{"formula": "interstitial O near the interface of amorphous Al2O3 on amorphous InGaZn4O7", "case": "0.1 Å into the amorphous Al2O3 from interface 1, bonded to 2 O at charge +2, bonded to 2 Al + 3 Zn at charge -2", "xc": "DFT (r2SCAN)", "remark": "one site in one model; the defect moves or rebonds away from this site; not converged with the cell's size; its depth differs with its charge; the same calculation in HSE06 missed its lab check", "defect effective U parameter centered on charge state 0 [eV]": 0.12}